First-principles data

Within PBEsol ΔSCF on r2SCAN+rVV10 geometries, a surface Si atom (bonded to 3 Si, and to F of the adsorbate; 0.1 Å below the adsorbate-free surface's top heavy atom) beside reacted XeF2 (split into Xe (with no bond to the surface), F (on Si) and HF (with H from the slab, with no bond to the surface)) on H/Si(111) (1 ML, one H on each top Si) (surface coverage 0.87 nm⁻²) (remark: its lab check passed, but had no case like this; other products may be lower) is found to have a core-level Si 2p3/2 binding energy (from the vacuum level of the adsorbate-free surface, calibrated to one measured line) of 105.22 eV and a core-level Si 2p3/2 binding-energy shift (relative to the substrate's own line) of 1.10 eV.